{"compound": "monoclinic HfO2", "space_group": "P21/c", "system": "In on Hf's site next to a vacancy of O, on the O site with 3 Hf neighbours at a mean 2.08 Å, net spin 1 μB at charge +2 and 0 μB at charge +1", "method": "HISS", "remark": "the host also self-traps holes; such values missed their lab check", "vertical photoionization energy (hole release from charge +2) [eV]": 2.25}